Computed values

Formula, Symmetry, Method, CBM energy minus n-type Fermi-level pinning energy [eV]
Cs2Ca2SbAs, Pmma, "the study of doping limits (r2SCAN+rVV10, against HSE06's band edges)", -0.42